Calculated properties

Y2RhSn (space group P21/m) by MACE-MPA-0 (machine-learned potential) => E_form -0.80 eV atom⁻¹
perovskite Ti3AlC, Bi replacing Al, 1 out of 8 by LDA (remark: doubtful: it includes the strain energy of another functional's geometry) => substitution energy E_sub 0.75 eV
Ra2ZrO4 (space group I4/mmm) by HISS => computed lowest direct bandgap 5.569 eV
PtCuAl, (110) film, about 8 Å thick, with Ni for the outermost Cu by LDA (remark: doubtful) => electronic density of states near the Fermi level (within about 0.2 eV) 0.606 states/eV per atom
VCr2Co3Rh2 (space group C2/m) by SOGGA11 (remark: doubtful: it includes the strain energy of another functional's geometry) => E_form -0.04 eV atom⁻¹
AlSiCN(11-20) surface (space group P3m1), film 10.8 angstroms in thickness by PBEsol => ionization potential (IP) 5.30 eV
ScS(10-10) surface (space group P63/mmc), film 6.1 angstroms in thickness by PBEsol => electronic density of states near the Fermi level (within about 0.2 eV) 0.548 states/eV per atom
MnP-type PdSi (space group Pnma), (110) surface, 8.7 Å film by rev-vdW-DF2 => E_vac − EF 4.80 eV